DFT results

We ran PET-OMat-S (machine-learned potential) on RbSrLaTeO6 (space group #216) (at 6 GPa) and found that its cell volume per atom is 15.3 Å³ per atom.
When C15 CaPt2 is calculated with AM05, the DOS near EF (about ±0.2 eV) is 0.685 states/eV per atom.
When the cesium indium scandium hydride Cs2InScH6 (space group #225) is calculated with MACE-MPA-0 (machine-learned potential), the E_form is -0.18 eV atom⁻¹.
When PtReSe4 (space group P3m1) (at 0.5 GPa) is calculated with rev-vdW-DF2, the DOS near EF (about ±0.2 eV) is 0.554 states/eV per atom, the spin polarization near EF is 77.19 % and the largest on-site spin moment is 0.846 Bohr magnetons.
We ran DFT-PBE on ordered CuIn0.5Al0.5Se2 (space group #164) and found that its directional harmonic mean hole mass ⟨1/mh*⟩⁻¹ is 0.629 m₀.
When OsTeSe (space group #31) (on the lattice of FeTeSe) is calculated with DFT-HSE06, the computed band gap is 1.08 eV.
When CaCuOS (space group #47) is calculated with DFT-PBE (remark: doubtful), the DOS near EF (about ±0.2 eV) is 0.253 states/eV per atom.
When copper monobromide-IV (+2.25% biaxial strain in the (001) plane, other dimensions held) is calculated with PBE+D3(BJ) (remark: doubtful: a control may not isolate what it is meant to, or may not be quite as described), the mean distance to the closest neighbouring atom is 2.515 Å and the minimum distance from Cu to its nearest neighbors is 2.515 Å.
We ran DFT-PBEsol on the tantalum niobium tungsten carbide Ta2NbW2C5 (space group #166) (+3% biaxial strain in the (0001) plane, other dimensions held) (remark: doubtful) and found that its DOS near EF (about ±0.2 eV) is 0.375 states/eV per atom.
When ordered ScGa0.5Al0.5O3 (space group #8) (+3.6% biaxial strain in the (100) plane, other dimensions held) is calculated with DFT-PBEsol, the electron effective mass is 0.43 m₀.
When the hafnium zirconium cobalt phosphide HfZrCoP (space group #11) is calculated with PW91, the DOS near EF (about ±0.2 eV) is 0.772 states/eV per atom.
When InGa2P3 (space group Cm) (+2.25% uniaxial strain along [100]) is calculated with HSE06@PBE, the computed minimum direct energy gap is 1.866 eV.